PBE gives the (10-10) surface of rhombohedral Nb2CN (space group R-3m, #166) (film 5.4 angstroms in thickness) an electronic density of states near the Fermi level (within about 0.2 eV) of 0.455 states/eV per atom.
PBE gives a slab model of the (110) surface of LiAl (lithium aluminide) (ca. 11 Å thick, outermost lithium exchanged for zinc) (remark: doubtful) an electronic density of states near the Fermi level (within about 0.2 eV) of 0.354 states/eV per atom.
PBEsol predicts that hexagonal Mg-Y-Ga compound MgYGa (space group P-62m, #189) (remark: doubtful) has an electronic density of states near the Fermi level (within about 0.2 eV) of 0.182 states/eV per atom.
RPBE predicts that the (001) surface of orthorhombic Al-Cu compound Al2Cu (space group Immm, #71) (film 8.3 angstroms in thickness) has an electronic density of states near the Fermi level (within about 0.2 eV) of 0.266 states/eV per atom.
PBEsol predicts that TaNbN (space group P3m1) has an electronic density of states near the Fermi level (within about 0.2 eV) of 0.372 states/eV per atom and an avg. Fermi velocity v_F of 6.494 10⁵ m/s.
LDA predicts that a free-standing 2D crystal of hexagonal HfTe2 (hafnium(IV) telluride) (space group P6_3mc, #186) (N = 2 layers) has an electronic density of states near the Fermi level (within about 0.2 eV) of 0.295 states/eV per atom.
r2SCAN+D3(BJ) predicts that the (010) surface of HfVO4 (space group Cmmm) (13.2 Å film) has an electronic density of states near the Fermi level (within about 0.2 eV) of 0.150 states/eV per atom, a spin polarisation in the vicinity of the Fermi level of 100 % and a maximum site-projected spin moment of 0.885 μ_B.
PBE gives the (110) surface of cubic vanadium nickel silicide VNiSi (space group F-43m, #216) (film 3.8 angstroms in thickness) (remark: doubtful) an electronic density of states near the Fermi level (within about 0.2 eV) of 0.342 states/eV per atom and a spin polarisation in the vicinity of the Fermi level of 62.65 %.